At the r2SCAN meta-GGA level, Sr2NiCu3Ge4 (P-4m2) shows an absorption of a small sphere in water (400 to 700 nm) of 28 μm²/μm³ and an absorption of a small sphere in water (700 to 1350 nm) of 4.9 μm²/μm³. According to r2SCAN+rVV10, AcNb6Cl18 (R-3) has a net spin moment (with spin-orbit coupling) of 1.00 μB per formula unit.